Computed values

* rutile SnO2 [P42/mnm], interstitial O, charge +1, spin 1/2, about C1 symmetry, nucleus: Sn with 6 O at 1.96 to 2.10 Å, 2.09 Å from the atom with the most spin: DD-PBE0 on HSE06 geometries (remark: the isotropic part lacks core polarization) isotropic ¹¹⁹Sn hyperfine coupling a 39.3 MHz, axial ¹¹⁹Sn hyperfine coupling b (A∥ = a + 2b) -3.09 MHz